DFT results

compound	case	functional	remark	oxygen K-edge photoabsorption onset (defined by σ reaching 0.25 Mb) [eV]	centre of gravity of the oxygen K-edge X-ray absorption spectrum over 528–548 eV [eV]	location of the 1st of 4 maxima in the O K-edge absorption cross-section [eV]	O K-edge photoabsorption peak location (no. 2 of 4) [eV]	energy position of peak 3 of 4 in the O K-edge absorption spectrum [eV]	4th peak energy in O K-XANES (of 4 peaks) [eV]
a-InGaO (In:Ga = 1:2)	O atom (neighbours Ga at 1.85 Å (which has 4 O), Ga at 1.89 Å (4 O), Ga at 1.96 Å (5 O)), defect-free, melt-quenched sample 2, broadened by 1 eV, energy scale aligned to the experimental peak of ZnO	r2SCAN with a full core hole	such values missed their lab check; a learned potential made the glass	532.76	538.88	534.4	536.9	538.6	540.8